Interstitial N at the perfect 60° dislocation in cubic Si (space group Fd-3m, cubic) (Burgers vector 1/2⟨110⟩, line along ⟨110⟩, glide plane (111), core structure: glide set, with a 5/7 ring and its core atoms paired along the line, one defect per 15.4 Å of line) was studied in HSE06 on r2SCAN geometries (remark: the same calculation in r2SCAN missed its lab check), where its defect–dislocation binding energy for q = 0, positive for attraction equals 1.90 eV, its defect–dislocation binding energy for q = +1, positive for attraction equals 1.78 eV and its defect–dislocation binding energy for q = -1, positive for attraction equals 1.91 eV.